Calculated properties

Within r2SCAN meta-GGA, Bi4Ru2O11 in P-1 is found to have a number of electrons in occupied 2p states per O atom of 4.9 and a barycentre of the filled part of the O 2p band referenced to the valence band edge E$_{v}$ of -3.45 eV. Within r2SCAN meta-GGA, Nb$_{2}$MnPt$_{3}$ in Cmmm, orthorhombic is found to have a size of the spin moment per niobium atom with spin-orbit interaction included of 0.45 μ_B and a size of the spin moment per manganese atom with spin-orbit interaction included of 3.62 μ_B. Within r2SCAN meta-GGA, Nb11W in Immm is found to have a Nb–W nearest-neighbor distance of 2.81 Å and a minimum Nb–Nb interatomic distance of 2.83 Å. Within r2SCAN+U+rVV10 shifted to the HSE06 gap, Rb$_{3}$Mn$_{2}$Br$_{5}$Cl$_{2}$ in I4/mmm, tetragonal is found to have an ordinary-ray index of refraction at a wavelength of 589 nm of 1.81 and a c-axis refractive index at 589 nm of 1.79. NaC$_{2}$O$_{2}$ in P2$_{1}$/c, monoclinic was studied in r2SCAN meta-GGA, where its avg. Bader vol. (Na) equals 8.8 Å^3, its avg. Bader vol. (C) equals 7.2 Å^3 and its avg. Bader vol. (O) equals 18.7 Å^3. Zn$_{2}$SeS in R3m, rhombohedral was studied in r2SCAN meta-GGA, where its first-order pressure coefficient of the electronic gap equals 56.0 meV/GPa, its theoretical hydrostatic deformation potential of the gap (dE_g/dlnV) equals -3.98 eV, its theoretical change in the smallest direct energy gap per unit volumetric strain equals -3.98 eV and its incompressibility K equals 71.1 GPa. cesium tetradecahydrononaborate in P-1, triclinic was studied in r2SCAN shifted to the HSE06 gap, where its index of refraction at 589 nm along a principal axis tilted 17° from a equals 1.73, its RI at 589 nm (vibration direction 20° from b) equals 1.80 and its principal refractive index at 589 nm (axis inclined 23° to c) equals 1.83. Ba$_{2}$SrGe$_{2}$ in Immm, orthorhombic was studied in r2SCAN meta-GGA, where its heat of formation equals -0.59 eV atom⁻¹.